Simulation summary

With PBEsol + Landauer transport, we obtain for phosphorus at a Σ7 (321)[1̄11] symmetrical tilt grain boundary in body-centered cubic molybdenum (on Mo sites, solute coverage 2.69 atoms/nm²) (remark: the same calculation in r2SCAN missed its lab check on pure metals' clean boundaries; the solute changed the boundary's structure; may not be converged) an increase in resistance-area product over the clean boundary of 0.24 fΩ m², a RA product of 0.978 fΩ m², a mean electron reflection probability of 54.7 % and a G/A (Landauer) of 0.5587 ×10¹⁵ S/m².

Calculations on substitutional P on the Ni site at the Σ5(310)[001] symmetric tilt grain boundary of CsCl-type NiAl (areal solute density 3.86 atoms/nm²) with r2SCAN + Landauer transport (remark: this method missed its lab check on pure metals' clean boundaries; may not be converged) yield an increase in resistance-area product over the clean boundary of 0.709 fΩ m², a RA product of 1.28 fΩ m², a mean electron reflection probability of 56.2 % and a G/A (Landauer) of 0.4381 ×10¹⁵ S/m².

Calculations on W in the Σ = 5 (310) symmetric tilt boundary of fcc Cu, tilt axis [001] (on Cu sites, solute coverage 1.24 atoms/nm²) with LAK + Landauer transport (remark: the same calculation in r2SCAN missed its lab check on pure metals' clean boundaries; may not be converged) yield an increase in resistance-area product over the clean boundary of 0.252 fΩ m², a RA product of 0.409 fΩ m², a mean electron reflection probability of 31.8 % and a G/A (Landauer) of 0.7770 ×10¹⁵ S/m².

Calculations on Ti solute at the fcc Rh Σ3 (111)[11̄0] STGB (coherent twin) (on Rh sites, solute coverage 3.2 atoms/nm²) with PBEsol + Landauer transport (remark: the same calculation in r2SCAN missed its lab check on pure metals' clean boundaries; may not be converged) yield an increase in resistance-area product over the clean boundary of 0.177 fΩ m², a RA product of 0.255 fΩ m², a mean electron reflection probability of 36.0 % and a G/A (Landauer) of 1.409 ×10¹⁵ S/m².

With r2SCAN + Landauer transport, we obtain for NiSi (MnP-type) (110) twin GB with H interstitials (areal solute density 2.94 atoms/nm²) (remark: this method missed its lab check on pure metals' clean boundaries) an increase in resistance-area product over the clean boundary of 0.030 fΩ m², a RA product of 1.20 fΩ m², a mean electron reflection probability of 42.1 % and a G/A (Landauer) of 0.3503 ×10¹⁵ S/m².

With LAK + Landauer transport, we obtain for Ti at the Σ11 (113)[1-10] symmetric tilt grain boundary in fcc Ir (substituting for Ir, 8.16 solute atoms per nm²) (remark: the same calculation in r2SCAN missed its lab check on pure metals' clean boundaries; the solute hardly binds there; the solute's site lies off the boundary plane; may not be converged) an increase in resistance-area product over the clean boundary of 1.02 fΩ m², a RA product of 1.32 fΩ m², a mean electron reflection probability of 72.5 % and a G/A (Landauer) of 0.5506 ×10¹⁵ S/m².

Calculations on P substituting for Ru at the Σ3 (112)[1-10] symmetric tilt grain boundary in CsCl-type RuAl (2.29 solute atoms per nm²) with r2SCAN + Landauer transport (remark: this method missed its lab check on pure metals' clean boundaries; the solute changed the boundary's structure; may not be converged) yield an increase in resistance-area product over the clean boundary of 0.642 fΩ m², a RA product of 1.30 fΩ m², a mean electron reflection probability of 64.0 % and a G/A (Landauer) of 0.4929 ×10¹⁵ S/m².

Calculations on Cl substituting for Si at the (131) twin boundary in C54 TiSi2 (2.74 solute atoms per nm², with a the shortest axis and c the longest) with LAK + Landauer transport (remark: the same calculation in r2SCAN missed its lab check on pure metals' clean boundaries; may not be converged) yield an increase in resistance-area product over the clean boundary of -0.060 fΩ m², a RA product of 1.85 fΩ m², a mean electron reflection probability of 53.7 % and a G/A (Landauer) of 0.2908 ×10¹⁵ S/m².